fluorinated α-Al2O3(0001), with 15.3 F per nm², ligand transfer F* + BCl3 → Cl* + BFCl2, which hands Cl to a top Al atom (originally bonded to 3 O and 3 F), 1.37 nm² cell
functional: r2SCAN+rVV10
chlorine-aluminum distance in the transition-state geometry, for the bond that forms: 2.21 Å
boron-fluorine distance in the transition-state geometry, for the bond that forms: 1.48 Å
r(B-Cl) at the TS, bond broken: 2.13 Å
F-Al distance at the transition state, a bond that the reaction breaks, shorter of two: 1.94 Å
F-Al interatomic distance at the saddle point, longer of two bonds the reaction breaks: 2.96 Å
lower limit of the imaginary vibrational frequency at the transition state: 102 cm^-1